DFT results

formula	symmetry	functional	result
C20H12ClFO2S	#2	r2SCAN+rVV10	per-atom electron population of the occupied S(3p) states 2.7; DOS-weighted average of E − E_VBM over occupied S 3p states -5.61 eV; per-atom electron population of the occupied Cl(3p) states 5.1; DOS-weighted average of E − E_VBM over occupied Cl 3p states -3.69 eV; per-atom electron population of the occupied F(2p) states 5.3; DOS-weighted average of E − E_VBM over occupied F 2p states -6.39 eV
La2CoRh	#38	DFT (r2SCAN)	worst-axis resistivity scaling figure of merit ρ0 × λ 44.4 ×10⁻¹⁶ Ω m²
Y3CuZn	Cmcm	DFT (r2SCAN)	stiffness matrix element C44 38.3 GPa; stiffness matrix element C55 33.2 GPa; stiffness matrix element C66 36.0 GPa
Nb32N3	#10	DFT (r2SCAN)	E_form -0.24 eV atom⁻¹
La2YAgS5	#36	r2SCAN shifted to the HSE06 gap	n∞ 2.69; electronic contribution to the dielectric constant 7.25; n(589 nm) 2.92; long-wavelength birefringence 0.044; refractive-index anisotropy at 589 nm 0.046; photon energy at which the direct absorption coefficient reaches 1 μm⁻¹ 1.65 eV
Bi3Zn2Ta3O14	#166	DFT (r2SCAN)	convex hull distance ΔE_hull 64 meV per atom; E_coh per atom 5.56 eV atom⁻¹; mass per unit volume 8.96 g/cm³; heat of formation with spin-orbit effects included -2.145 eV atom⁻¹
Sr3AgSbO6	R-3c	r2SCAN shifted to the HSE06 gap	refractive index perpendicular to the c axis at 589 nm 1.92; index of refraction for c-polarized light (589 nm) 1.96
Ca2MgIr4Sn3	P-4m2	DFT (r2SCAN)	ħω_p (intraband, unscreened) 3.58 eV; minimum Drude plasma frequency over polarization directions 3.30 eV; lowest plasmon energy ħω_pl 15.27 eV; plasmonic quality factor −ε1/ε2 at 633 nm 0.18; absorptance averaged over the solar spectrum in the opaque limit 42 %; visible transmittance T_vis at a film thickness of 10 nm 27 %